{"compound": "ordered CdS0.5Te0.5", "space_group": "Pmn2_1", "system": "P = 0.5 GPa", "method": "r2SCAN", "remark": "without LO-TO splitting", "top zone-centre optical mode [cm⁻¹]": 271}
{"compound": "Ca2ZrO4", "space_group": "Pbam", "method": "r²SCAN+D3(BJ)-ATM", "remark": "without LO-TO splitting", "top zone-centre optical mode [cm⁻¹]": 657}
{"compound": "L12 Co3Ti", "space_group": "Pm-3m", "system": "(111)-plane biaxial strain: -3.6%", "method": "MACE-MPA-0 (machine-learned potential)", "remark": "without LO-TO splitting", "top zone-centre optical mode [cm⁻¹]": 318}
{"compound": "MgPbZnSe3 (magnesium lead zinc selenide)", "space_group": "P3m1", "method": "HSE06", "remark": "without LO-TO splitting", "top zone-centre optical mode [cm⁻¹]": 283}
{"compound": "Sr2SiO4", "space_group": "Fddd", "method": "MACE-MPA-0 (machine-learned potential)", "remark": "without LO-TO splitting", "top zone-centre optical mode [cm⁻¹]": 868}
{"compound": "beta-Be3N2", "method": "r2SCAN", "remark": "without LO-TO splitting", "top zone-centre optical mode [cm⁻¹]": 1123}
{"compound": "ordered CaCuAs0.5Sb0.5", "space_group": "P-6m2", "system": "(10-10)-plane biaxial strain: +1.2%", "method": "MACE-MPA-0 (machine-learned potential)", "remark": "without LO-TO splitting", "top zone-centre optical mode [cm⁻¹]": 214}
{"compound": "MoCdInF6 (molybdenum cadmium indium fluoride)", "space_group": "P312", "method": "HSE06", "remark": "without LO-TO splitting", "top zone-centre optical mode [cm⁻¹]": 492}
{"compound": "intermetallic Cd2Y", "space_group": "Fd-3m", "method": "LDA", "remark": "without LO-TO splitting", "top zone-centre optical mode [cm⁻¹]": 209}
{"compound": "ordered Mg0.25Zn0.75O", "space_group": "R-3m", "method": "PBEsol", "remark": "without LO-TO splitting", "top zone-centre optical mode [cm⁻¹]": 577}
{"compound": "TiTaMo6", "space_group": "Amm2", "method": "PBEsol", "remark": "without LO-TO splitting", "top zone-centre optical mode [cm⁻¹]": 295}
{"compound": "Ba4ZnCd", "space_group": "Cmmm", "system": "-3% biaxial strain in the (001) plane", "method": "PET-OMat-S (machine-learned potential)", "remark": "without LO-TO splitting", "top zone-centre optical mode [cm⁻¹]": 98}
{"compound": "In2Se2S", "space_group": "Cm", "method": "rVV10", "remark": "without LO-TO splitting", "top zone-centre optical mode [cm⁻¹]": 277}
{"compound": "Sc2InAlN4", "space_group": "C2/m", "method": "r2SCAN", "remark": "without LO-TO splitting", "top zone-centre optical mode [cm⁻¹]": 669}
{"compound": "ordered BaS0.25Se0.75", "space_group": "P4/mmm", "method": "r2SCAN", "remark": "without LO-TO splitting", "top zone-centre optical mode [cm⁻¹]": 195}
{"compound": "NaBaHgSb (sodium barium mercury antimonide)", "space_group": "F-43m", "method": "PBEsol", "remark": "doubtful: two programs disagree under PBEsol; without LO-TO splitting", "top zone-centre optical mode [cm⁻¹]": 124}
{"compound": "ordered Ba0.25Sr0.5Ca0.25Se", "space_group": "P2/m", "system": "-3% axial strain in the [100] direction", "method": "r2SCAN", "remark": "without LO-TO splitting", "top zone-centre optical mode [cm⁻¹]": 189}
{"compound": "SrRuZnH6 (strontium ruthenium zinc hydride)", "space_group": "R3m", "method": "r2SCAN", "remark": "without LO-TO splitting", "top zone-centre optical mode [cm⁻¹]": 1940}
{"compound": "PNO", "space_group": "Cc", "system": "(001)-plane biaxial strain: +3%", "method": "PBEsol", "remark": "without LO-TO splitting", "top zone-centre optical mode [cm⁻¹]": 1292}
{"compound": "MgZr2N (magnesium zirconium nitride)", "space_group": "R3m", "method": "PET-OMat-S (machine-learned potential)", "remark": "without LO-TO splitting", "top zone-centre optical mode [cm⁻¹]": 505}
{"compound": "ZrSnO4 (zirconium tin oxide)", "space_group": "Cmmm", "system": "P = 4 GPa", "method": "PBEsol", "remark": "without LO-TO splitting", "top zone-centre optical mode [cm⁻¹]": 769}
{"compound": "Ba2Sb (barium antimonide)", "space_group": "Fm-3m", "method": "HSEsol", "remark": "without LO-TO splitting", "top zone-centre optical mode [cm⁻¹]": 111}
{"compound": "BiMg3ClI2", "space_group": "Pm", "method": "r2SCAN", "remark": "without LO-TO splitting", "top zone-centre optical mode [cm⁻¹]": 290}
{"compound": "ordered In0.5GaAl0.5O3", "space_group": "R-3", "system": "(0001)-plane biaxial strain: +0.75%", "method": "PBEsol", "remark": "without LO-TO splitting", "top zone-centre optical mode [cm⁻¹]": 663}
{"compound": "BaHgAsH", "space_group": "P4/nmm", "system": "-1.5% biaxial strain in the (001) plane", "method": "PET-MAD-S 1.6 (machine-learned potential)", "remark": "without LO-TO splitting", "top zone-centre optical mode [cm⁻¹]": 759}
{"compound": "Zn3PbSe3Te", "space_group": "Pmm2", "method": "r2SCAN", "remark": "without LO-TO splitting", "top zone-centre optical mode [cm⁻¹]": 212}
{"compound": "Zn2TiSnO6", "space_group": "R3", "system": "on the lattice of Zn2HfSnO6", "method": "r2SCAN", "remark": "without LO-TO splitting", "top zone-centre optical mode [cm⁻¹]": 640}
{"compound": "intermetallic FePdPt2", "space_group": "P4/mmm", "system": "+1.5% axial strain in the [110] direction", "method": "EAM (force field)", "remark": "without LO-TO splitting", "top zone-centre optical mode [cm⁻¹]": 221}
{"compound": "Sc2Co4BCSi2", "space_group": "Amm2", "method": "PBEsol", "remark": "without LO-TO splitting", "top zone-centre optical mode [cm⁻¹]": 565}
{"compound": "SnTe", "space_group": "R-3m", "method": "optB88-vdW", "remark": "without LO-TO splitting", "top zone-centre optical mode [cm⁻¹]": 160}
{"compound": "Ga4NP2Sb", "space_group": "P-4m2", "method": "LDA", "remark": "without LO-TO splitting", "top zone-centre optical mode [cm⁻¹]": 444}
{"compound": "Al5As2Sb3", "space_group": "I-4m2", "method": "r2SCAN", "remark": "without LO-TO splitting", "top zone-centre optical mode [cm⁻¹]": 361}